{"compound": "monoclinic BiInS3", "space_group": "P21/m, no. 11", "method": "DFT (r2SCAN)", "shortest distance from In to its first shell of neighbours [Å]": 2.620, "longest distance from In to its first shell of neighbours [Å]": 2.705}
{"compound": "monoclinic In4N2PAs", "space_group": "Pm, no. 6", "method": "DFT (r2SCAN)", "shortest distance from In to its first shell of neighbours [Å]": 2.166, "longest distance from In to its first shell of neighbours [Å]": 2.574}
{"compound": "monoclinic ordered In0.25Al0.75As0.25Sb0.75", "space_group": "Cm, no. 8", "method": "hybrid DFT (HSE06)", "shortest distance from In to its first shell of neighbours [Å]": 2.760, "longest distance from In to its first shell of neighbours [Å]": 2.807}